Simulation summary

When an Al₂BAs₃(100) slab (I4̄m2) (5.6 Å slab) is calculated with N12-SX, the calculated band gap is 0.0 eV. As measured, BiFeO3 (R3c) has a work function of 4.8 eV. We ran DFT (PBEsol) on an orthorhombic BiFeO₃(001) slab (10.7 Å slab) (remark: not the ground state) and found that its work function is 4.1 eV. Experimentally, TlO3Br (R3m) has a = 6.149, c = 8.049 Å (KBrO3 type). We ran r2SCAN meta-GGA on TlO3Br (R3m) and found that its lattice constant a is 6.137 Å, its density is 6.209 g/cm³, its mean distance to the nearest neighbour is 1.921 Å and its mean distance from Br to its 3 nearest neighbours is 1.667 Å. When a Co₄Ni₃(0001) slab (P6₃/m) (9.9 Å slab) is calculated with HSE06 hybrid DFT, the calculated band gap is 0.0 eV. We ran HSE06+D3 on an ultrathin sheet of YInI₆ (C2) (1 layer thick) and found that its ionization potential is 7.2 eV. When a Nb₂Sn₃(001) slab (Cmce) (10.6 Å slab) is calculated with HSE06 hybrid DFT, the density of states within about 0.2 eV of the Fermi level is 0.461 states/eV per atom. We ran DFT (PBEsol) on the Al(Si) defect in Ca₃SiO₅ (P6₃mc) (substituted fraction x = 1/4) (remark: doubtful) and found that its substitution energy is 2.0 eV. We ran BEEF-vdW on SrAgO2 (P4/mmm) and found that its volume is 16 Å³ per atom. We ran r2SCAN meta-GGA on the Sb(Si) defect (next to 3 Co, 5 Sc and 1 Si) in Sc₃Co₂Si₃ (Cmcm) (substituted fraction x = 1/18) and found that its substitution energy is 0.9 eV. When Ag₂SnTiS₄ (Pmn2₁) is calculated with HISS, the calculated smallest direct gap is 2.111 eV and the hole mass (harmonic mean over directions) is 0.915 m_e. When Y₃Al₃In₂N₈ (P2/m) is calculated with DFT (PBEsol), the mean distance from Al to its 6 nearest neighbours is 2.273 Å. We ran DFT (PBEsol) on a NaTmS₂(112̄0) slab (R3̄m) (3.9 Å slab) and found that its work function is 5.1 eV. When a Ba₂H₃I(112̄0) slab (P3̄m1) (6.7 Å slab) is calculated with DFT-LDA, the calculated smallest direct gap is 2.905 eV. When KNa₄I₅ (Immm) is calculated with r2SCAN meta-GGA, the hole mass (harmonic mean over directions) is 0.906 m_e. When the P(N) defect (site 1 of 2) in In₃BN₄ (P6₃mc) (substituted fraction x = 1/16) is calculated with r2SCAN+SOC (remark: doubtful: it includes the strain energy of another functional's geometry), the substitution energy is 1.2 eV. We ran DFT-LDA on a chalcopyrite MgSnSb₂(110) slab (9.2 Å slab) (remark: doubtful: it includes the strain energy of another functional's geometry) and found that its surface energy is 0.6 J/m². When a Ti₂VO₄(100) slab (Fdd2) (4.7 Å slab) is calculated with HSE06 hybrid DFT, the largest spin moment on one atom is 1.421 μB. We ran HISS on an Y₃Au₂Ga(110) slab (P4/mmm) (7.5 Å slab) and found that its work function is 3.5 eV. When TiCo₆Si₆ (P3̄1m) is calculated with r2SCAN meta-GGA, the density of states within about 0.4 eV of the Fermi level is 0.499 states/eV per atom, the spin polarisation near the Fermi level is -4.04 % and the largest spin moment on one atom is 0.554 μB. We ran DFT (PBEsol) on the Sb(Ge) defect in LaAu₃Ge (P1) (substituted fraction x = 1/7) and found that its substitution energy is 0.2 eV. We ran HSE06 hybrid DFT on a RbKN₄(010) slab (C2/m) (6.7 Å slab) and found that its density of states within about 0.2 eV of the Fermi level is 0.579 states/eV per atom. We ran DFT (PBEsol) on Mg₂ZrRh (I4/mmm) (remark: without LO-TO splitting) and found that its top optical phonon is 287 cm⁻¹. When the Vac(Te)⁰ defect (site 3 of 3) in Hf₂NbS₃Te₃ (P3m1) (periodic cell with 36 atoms) is calculated with DFT-LDA, the density of states within about 0.4 eV of the Fermi level is 0.512 states/eV per atom. We ran r2SCAN meta-GGA on Ag substituting for Au (next to 2 In, 2 Sb and 2 Sn) in Au4InSnSb2 (I4/mmm) (1 in 16) and found that its lattice constant a is 5.680 Å, its lattice constant c is 11.47 Å, its mean distance from the doped site to its 6 nearest neighbours is 2.894 Å and its change in volume per atom is 0.159 %.